RPBE//rev-vdW-DF2 gives Mo(CH₂CHCHCH₂)₃* dissociation to Mo(CH₂CHCHCH₂)₂(CH₂CHCHCH)* + H* on O/Mo(110) with 11.4 O atoms/nm² (slab cell with a surface area of 1.75 nm²) (remark: the layer has a lower arrangement that the search missed; a lower path may have been missed; any barrier to entering the layer is left out) a saddle-point energy with respect to the gaseous reactant of 0.74 eV. optB88-vdW//rev-vdW-DF2 predicts that the reaction chd* → cyclo[CH₂CHCHCHCHCH]* + H* on Ir(111) precovered with 5.8 CO per nm² (1.03 nm² cell, chd: 1,3-cyclohexadiene) (remark: the same calculation in rev-vdW-DF2 missed its lab check on clean surfaces' barriers; the layer rearranges into a higher form than its reference, and a lower one may exist; any barrier to entering the layer is left out) has a saddle-point energy with respect to the gaseous reactant of -1.03 eV. optB88-vdW//rev-vdW-DF2 gives splitting of Ru(CO)₅* into Ru(CO)₄* and CO* on the (0001) face of ruthenium with preadsorbed oxygen at 5.0 × 10¹⁴ cm⁻² (slab cell with a surface area of 1.59 nm²) (remark: the same calculation in rev-vdW-DF2 missed its lab check on clean surfaces' barriers) a saddle-point energy with respect to the gaseous reactant of -3.41 eV and an ETS(covered) − ETS(clean), both relative to the gas phase of 0.90 eV.